PBEsol gives LuY3O6 (R3) a G_Hill of 66.47 GPa, an isotropic Young's modulus in the Voigt–Reuss–Hill (VRH) scheme of 173.8 GPa, a highest zone-center phonon frequency of the computed cell of 585.8 cm⁻¹, a formation energy referenced to the R-3c phases of Y2O3 and Lu2O3 of 0.357 meV/atom, a Hill-averaged Poisson ratio of 0.307 and a longitudinal sound velocity vl (polycrystalline) of 6.132 km s⁻¹. PBEsol predicts that a two-dimensional structure of PtSnSe4 (biaxial strain ε∥ = -2%) has a length of lattice vector a of 3.681 Å, a length of lattice vector b of 6.361 Å and a thickness excluding van der Waals radii of 3.064 Å. PBEsol gives Al4CuPt(101) (P4/mmm) (d_slab = 10.1 Å) a surface energy of 1.36 J m⁻². MACE-MPA-0+D3(BJ) (machine-learned potential) gives Ga3InAl2As6 (Cm) a highest zone-center phonon frequency of the computed cell of 355.5 cm⁻¹ and a formation energy referenced to the R3m phases of InGaAs2 and AlGaAs2 of 2.264 meV/atom. PBEsol predicts that the (110) surface of fluorite-type Al2Cu (Fm-3m) (6.1 Å film) has a mean nearest-neighbour distance of 2.466 Å, a z_max − z_min of the slab's atomic positions of 4.021 Å and a closest atom–atom distance of 2.465 Å. PBEsol predicts that Y substituting for Zr (site 2 of 2) in HfZr3O8 (Amm2) (1 in 6) has a substitution energy of 2.16 eV. PBE gives Sb substituting for Si in WGeSi (I4mm) (1 in 9) a length of lattice vector a of 3.312 Å, a c lattice constant of 8.176 Å, a mean distance between the dopant and its 10 nearest neighbours of 2.769 Å and an atomic volume change ΔΩ/Ω0 of 2.673 %. PBE gives MnNiAlSi (F-43m) a DOS near EF (about ±0.4 eV) of 0.543 states/eV per atom, a spin polarization ratio near the Fermi energy of 18.83 % and a largest local magnetic moment (spin contribution) of 0.263 Bohr magnetons.